First-principles data

| compound | space group | theory | result | experiment |
|---|---|---|---|---|
| Eu<sub>2</sub>AlSiO<sub>6</sub> | P4/mmm | HSE06 hybrid DFT | density 7.49 g/cm³ | - |
| Cs2BaBr4 | I-42d | r2SCAN+rVV10 | density 4.47 g/cm³; energy above competing phases 29 meV/atom; cohesive energy 3.63 eV/atom | Cs2BaBr4 (phase not stated): density 4.4 g/cm³ (Eu-doped) |
| GdNb3WC5 | R3m | r2SCAN meta-GGA | density 9.53 g/cm³; energy above competing phases 88 meV/atom; cohesive energy 7.36 eV/atom; states at Fermi level 0.30 per eV per atom | - |
| Fe3Zn | P4/mmm | r2SCAN meta-GGA | density 8.00 g/cm³; cohesive energy 3.85 eV/atom; states at Fermi level 0.511 per eV per atom | - |